DFT results

At the r2SCAN+U+rVV10 level, Rb3Tl3CuCl8 (space group C2/m) shows a local magnetic moment on Cu of 0.65 μB.
At the r2SCAN+rVV10 level, cubic Rb2LiAmBr6 (space group No. 225) shows a local magnetic moment on Am of 5.82 μB.
At the r2SCAN+U level, monoclinic CsNp(SO4)2 (space group No. 14) shows a local magnetic moment on Np of 3.56 μB.
According to r2SCAN+rVV10, orthorhombic Ca3ScTe4 (space group No. 65) has a local magnetic moment on Sc of 0.15 μB.
At the DFT-r2SCAN level, Ba2InReO6 (space group Fm-3m) shows a local magnetic moment on Re of 0.94 μB and a local magnetic moment on O of 0.05 μB.
At the DFT-r2SCAN level, monoclinic YbPu(PO4)2 (space group No. 5) shows a local magnetic moment on Yb of -0.68 μB and a local magnetic moment on Pu of 4.26 μB.
At the r2SCAN+rVV10 level, monoclinic Rb2KPuBr6 (space group No. 14) shows a local magnetic moment on Pu of 4.79 μB.
According to r2SCAN+U, orthorhombic WO(PO4) (space group No. 19) has a local magnetic moment on W of 0.40 μB.
At the r2SCAN+U+rVV10 level, trigonal InVSbF6 (space group No. 143) shows a local magnetic moment on V of 2.22 μB.
At the DFT-r2SCAN level, tetragonal ScNi2Ir (space group No. 123) shows a local magnetic moment on Sc of -0.08 μB, a local magnetic moment on Ni of 0.50 μB and a local magnetic moment on Ir of 0.20 μB.
According to DFT-r2SCAN, orthorhombic Y3Sc (space group No. 44) has a local magnetic moment on Sc of 0.56 μB.
At the DFT-r2SCAN level, tetragonal Ni2IrSn (space group No. 123) shows a local magnetic moment on Ni of 0.47 μB and a local magnetic moment on Ir of 0.10 μB.
At the r2SCAN+rVV10 level, TaNb2Se2S4 (space group P3m1) shows a local magnetic moment on Ta of 0.36 μB.
According to r2SCAN+rVV10, monoclinic Cs2Ce2ScS6 (space group No. 12) has a local magnetic moment on Ce of 0.56 μB.
According to DFT-r2SCAN, tetragonal RhPd3Pt2 (space group No. 123) has a local magnetic moment on Rh of 1.22 μB and a local magnetic moment on Pt of 0.27 μB.
According to DFT-r2SCAN, rhombohedral HfTi2Fe9 (space group No. 166) has a local magnetic moment on Hf of -0.46 μB and a local magnetic moment on Ti of -1.16 μB.
At the DFT-r2SCAN level, trigonal NaRhTeO6 (space group No. 163) shows a local magnetic moment on Rh of 0.86 μB and a local magnetic moment on O of 0.14 μB.
At the DFT-r2SCAN level, Gd4Ru6O19 (space group I23) shows a local magnetic moment on Gd of 6.91 μB and a local magnetic moment on Ru of 0.78 μB.
According to DFT-r2SCAN, tetragonal EuGa4 (space group No. 139) has a local magnetic moment on Eu of 6.86 μB.
According to DFT-r2SCAN, triclinic Li6ReO6 (space group No. 2) has a local magnetic moment on Re of 0.42 μB.
At the DFT-r2SCAN level, trigonal SrEuZn2O2S2 (space group No. 156) shows a local magnetic moment on Eu of 6.62 μB.
At the DFT-r2SCAN level, trigonal SrRhV2O8 (space group No. 164) shows a local magnetic moment on Rh of 0.46 μB.
At the DFT-r2SCAN level, Ba6Ga2O (space group P21/c) shows a local magnetic moment on Ga of 0.05 μB.
At the r2SCAN+U+rVV10 level, trigonal Rb3LiMn2Br9 (space group No. 164) shows a local magnetic moment on Mn of 4.30 μB.
According to DFT-r2SCAN, monoclinic MnCu2Au2 (space group No. 12) has a local magnetic moment on Mn of 4.09 μB and a local magnetic moment on Au of 0.05 μB.
According to DFT-r2SCAN, tetragonal Be2Am2GeO7 (space group No. 113) has a local magnetic moment on Am of 5.44 μB.
According to DFT-r2SCAN, orthorhombic Sr2CaAlSi2 (space group No. 72) has a local magnetic moment on Sr of 0.05 μB, a local magnetic moment on Ca of 0.05 μB and a local magnetic moment on Al of 0.03 μB.
According to DFT-r2SCAN, monoclinic Sr2NpVO6 (space group No. 14) has a local magnetic moment on Np of 1.96 μB and a local magnetic moment on V of 1.37 μB.
According to DFT-r2SCAN, monoclinic Ba5(AsO4)3S (space group No. 11) has a local magnetic moment on S of 0.76 μB.
According to r2SCAN+U, trigonal CrUMoO6 (space group No. 163) has a local magnetic moment on Cr of 2.41 μB, a local magnetic moment on U of 0.28 μB and a local magnetic moment on Mo of 1.78 μB.
At the DFT-r2SCAN level, cubic Sc12Ni6In (space group No. 204) shows a local magnetic moment on Sc of 0.06 μB and a local magnetic moment on Ni of 0.07 μB.
According to r2SCAN+rVV10, MnTiTe4 (space group P2/m) has a local magnetic moment on Mn of 3.67 μB and a local magnetic moment on Ti of 0.21 μB.